Computed values

| Compound | Symmetry | System | Functional | Remark | Result |
|---|---|---|---|---|---|
| W2Mo3 | C2/m | (100) surface, 10.5 Å film | DFT (PBE) | - | electronic DOS in a window of about ±0.2 eV centered on the Fermi energy 0.828 states/eV per atom |
| CoCu (11-20) surface | P-6m2 | 4.9 Å film | DFT (PBEsol) | - | electronic DOS in a window of about ±0.2 eV centered on the Fermi energy 1.164 states/eV per atom; electron spin polarization in an energy window around EF -63.14 %; highest spin moment of any atom 1.818 Bohr magnetons |
| Ge2PbC3 | P3m1 | two-dimensional (2D) nanosheet, 1 layer | rev-vdW-DF2 | - | electronic DOS in a window of about ±0.2 eV centered on the Fermi energy 0.172 states/eV per atom |
| CoAl7 (110) surface | P2/m | 9.6 Å film | DFT (r2SCAN) | doubtful | electronic DOS in a window of about ±0.2 eV centered on the Fermi energy 0.393 states/eV per atom |
| C16 Zr2Ni (101) surface | - | 10.0 Å film | rVV10 | - | electronic DOS in a window of about ±0.2 eV centered on the Fermi energy 1.173 states/eV per atom |
| NiCu2 | Immm | - | DFT (PBEsol) | - | electronic DOS in a window of about ±0.2 eV centered on the Fermi energy 0.571 states/eV per atom; ⟨vF⟩ 4.624 10⁵ m/s |
| AuCuSn2 (10-10) surface | P-3m1 | 14.7 Å film | DFT (PBEsol) | - | electronic DOS in a window of about ±0.2 eV centered on the Fermi energy 0.439 states/eV per atom |
| HfTiSi2 | - | (010) film, about 10 Å thick (on the ordered crystal's own axes) | DFT-LDA | - | electronic DOS in a window of about ±0.2 eV centered on the Fermi energy 0.713 states/eV per atom |
| Ta2SiS2 | R-3m | sheet, 1 layer | PBE+D3(BJ) | - | electronic DOS in a window of about ±0.2 eV centered on the Fermi energy 0.348 states/eV per atom |
| TaCu | R-3m | - | DFT (PBE) | - | electronic DOS in a window of about ±0.2 eV centered on the Fermi energy 0.767 states/eV per atom |
| C54 TiGe2 | - | - | DFT (PBEsol) | - | electronic DOS in a window of about ±0.2 eV centered on the Fermi energy 0.357 states/eV per atom |
| CsCl-type CoTi (110) surface | - | 6.3 Å film | vdW-DF2 | - | electronic DOS in a window of about ±0.2 eV centered on the Fermi energy 0.752 states/eV per atom; electron spin polarization in an energy window around EF 4.81 %; highest spin moment of any atom 0.474 Bohr magnetons |